DFT results

* amorphous SiO2 with 4.1 Si-CH3 per nm², C atom (in a molecule with no bond to the surface; bonded to H, C and 2 Co) of intact adsorbed dicobalt hexacarbonyl tert-butylacetylene, coverage 0.69 per nm²: HSE06 ΔSCF on r2SCAN+rVV10 geometries (remark: its lab check passed, but had no case like this; one small patch, and a learned potential made the glass) BE(C 1s) relative to E_vac of the surface prior to adsorption (single-line experimental calibration) 289.06 eV
* gaseous bis(1-dimethylamino-2-methyl-2-propoxo)germanium (Ge(dmamp)2), C atom (bonded to 3 H and N; the higher in binding energy of 2 such; one of 2 alike), isolated molecule: r2SCAN ΔSCF on r2SCAN+rVV10 geometries C 1s ionization potential (IP, relative to vacuum, aligned to one experimental line) 291.12 eV, C 1s BE shift from C with 4 bonded H neighbors in CH4 vapor 0.28 eV, initial-state contribution to the carbon 1s chemical shift from carbon with 4 bonded hydrogen neighbours in CH4 vapour 1.18 eV, screening contribution to the C 1s binding energy shift with respect to C bound to 4 H atoms in gaseous CH4 -0.90 eV
* hydroxyl-covered monoclinic ZrO2(-111) with a bridging OH density of 4.5 × 10¹⁴ cm⁻², C atom (in C6H17N2OZr; bonded to 3 H and C; one of 2 alike) of the adsorbed product of the step O-Zr(NEtMe)3* + H2O → O-Zr(NEtMe)2(OH)* + HNEtMe (earlier: Zr(NEtMe)4 binds at O-H and loses NEtMe as HNEtMe), adsorption density 0.75 nm⁻²: PBEsol ΔSCF on r2SCAN+rVV10 geometries (remark: its lab check passed, but had no case like this; the product may have lower forms) BE(C 1s) relative to E_vac of the surface prior to adsorption (single-line experimental calibration) 289.77 eV
* β-Si3N4(0001) with 6.0 NH2 and 6.0 NH per nm², C atom (bonded to 3 H and O; one of 4 alike) of intact adsorbed Hf(OMe)4, coverage 0.67 per nm²: HSE06 ΔSCF on r2SCAN+rVV10 geometries (remark: its lab check passed, but had no case like this) BE(C 1s) relative to E_vac of the surface prior to adsorption (single-line experimental calibration) 290.43 eV
* bare (110) face of NiAl, C atom (bonded to O and 2 C, and to Ni of the surface; one of 2 alike) of intact adsorbed hexafluoroacetylacetone (enol), adsorption density 1.08 nm⁻²: r2SCAN ΔSCF on r2SCAN+rVV10 geometries (remark: its lab check passed, but had no case like this) E_B(C 1s) (E_F = 0, calibrated to one experimental line) 285.87 eV
* NiSi(010) (clean surface, Pnma indexing, b = shortest axis), C atom (in C2H5; bonded to 2 H and C, and to Si of the surface) of reacted ZnEt2 (split into C2H5Zn (on Ni and Si) and C2H5 (on Si)), adsorption density 0.44 nm⁻²: r2SCAN ΔSCF on r2SCAN+rVV10 geometries (remark: its lab check passed, but had no case like this; the thin slab distorts; the surface is metastable, as it has a lower form; other products may be lower) E_B(C 1s) (E_F = 0, calibrated to one experimental line) 283.65 eV
* bare (110)-oriented molybdenum surface, C atom (bonded to H and 2 C, and to 2 Mo of the surface; one of 2 alike) of intact adsorbed Mo(C6H6)2, adsorption density 0.89 nm⁻²: PBEsol ΔSCF on r2SCAN+rVV10 geometries (remark: its lab check passed, but had no case like this; partly dissociated, with a bond stretched by over 18%; at best metastable, as a reacted form is lower) E_B(C 1s) (E_F = 0, calibrated to one experimental line) 284.37 eV
* Ru(0001), with a full layer of H in fcc hollows, C atom (in C3H2CoNO4; bonded to O and Co; one of 3 alike) of reacted Co(CO)3(NO) (turned into C3HCoNO4 (with H from the slab, on H and Ru)), coverage 0.99 per nm²: PBEsol ΔSCF on r2SCAN+rVV10 geometries (remark: its lab check passed, but had no case like this; other products may be lower) E_B(C 1s) (E_F = 0, calibrated to one experimental line) 286.46 eV